Computed values

- AlZn$_{2}$AgLa$_{4}$ (R$\bar{3}$m), point defect Sn$_\text{Al}$, 1/4 substitution: SOGGA average DOS within approximately ±0.4 eV of the Fermi level 0.973 states/eV per atom
- ZnNiCoZr (110) (F$\bar{4}$3m), 8.5 Å thick film: DFT (LDA) (remark: doubtful: it includes the strain energy of another functional's geometry) surface energy per unit area 2.04 J m-2
- MoSc$_{3}$N$_{4}$ (010) (P2/c), 12.4 Å thick film: r2SCAN+SOC (remark: doubtful: it includes the strain energy of another functional's geometry) surface energy per unit area 2.63 J m-2
- ordered Sn$_{0.25}$Ge$_{0.75}$O$_{2}$ (C2/m), germanium-site vanadium (site 2 of 2), 1/9 substitution: EV93 total spin moment m$_{s}$ of the cell 0.995 μB, max. atomic spin moment m$_{s}$ 0.989 μB
- Sr4Pt2Au (R-3m), (0001) surface, 8.5 Å film: DFT-HSE06 (remark: doubtful: it includes the strain energy of another functional's geometry) surface energy per unit area 0.39 J m-2
- Pd$_{2}$FeO$_{6}$, 2D slab: DFT-r2SCAN unit-cell edge length a 5.209 Å, out-of-plane distance between the outermost atoms 1.924 Å
- ordered ZrIBr$_{0.25}$Cl$_{0.75}$ (P1): r2SCAN+D3(BJ) (remark: doubtful) m$_{e}$* 0.88 m_e
- CuAg$_{2}$BaF$_{8}$ (I$\bar{4}$), point defect V$_\text{Ag}$ (q = 0) (4-fold site), 24-atom host supercell, chemical potentials taken from the elemental phases: DFT (LDA) (remark: doubtful: it includes the strain energy of another functional's geometry) E$_{form}$ 4.17 eV
- Ni$_{5}$Fe$_{2}$ (C2/m): DFT-r2SCAN average DOS within approximately ±0.2 eV of the Fermi level 0.885 states/eV per atom, spin polarization near the Fermi level -68.62 %, max. atomic spin moment m$_{s}$ 2.939 μB
- Sn$_{4}$PdPt (P4/mmm), point defect Au$_\text{Pt}$, 1/4 substitution: DFT-r2SCAN average DOS within approximately ±0.4 eV of the Fermi level 0.361 states/eV per atom
- ZnAg$_{2}$GeSe$_{4}$ (I$\bar{4}$), point defect As$_\text{Se}$, 1/16 substitution: r2SCAN+rVV10 total spin moment m$_{s}$ of the cell 1 μB, max. atomic spin moment m$_{s}$ 0.275 μB
- Ba2Sn3S8 (C2/m), As substituting for S (site 2 of 3), 1 in 16: DFT-r2SCAN total spin moment m$_{s}$ of the cell 1 μB, max. atomic spin moment m$_{s}$ 0.537 μB
- ThSi2-type YSi$_{2}$, point defect Pb$_\text{Si}$, 1/20 substitution: OFR2 (remark: doubtful: it includes the strain energy of another functional's geometry) substitutional energy 1.44 eV
- Heusler AlCo$_{2}$Zr, point defect Ga$_\text{Al}$, 1/8 substitution: DFT-r2SCAN average DOS within approximately ±0.4 eV of the Fermi level 0.434 states/eV per atom, spin polarization near the Fermi level 56.69 %, total spin moment m$_{s}$ of the cell 8.003 μB, max. atomic spin moment m$_{s}$ 0.796 μB
- ordered RbK0.5Na0.5CuAs (#6): DFT-r2SCAN G$_{H}$ 8.10 GPa, Young's modulus (Voigt–Reuss–Hill average) 21.45 GPa, highest Gamma-point phonon wavenumber of the calculated cell 279.6 1/cm, mixing energy relative to RbKCuAs and RbNaCuAs in the Ama2 structure -4.639 meV per atom, Voigt-Reuss-Hill Poisson ratio ν$_{VRH}$ 0.325, polycrystalline longitudinal sound velocity 2.891 km s⁻¹
- FeBi2F8 (C2/m), (100) surface, 9.3 Å film: HISS max. atomic spin moment m$_{s}$ 3.427 μB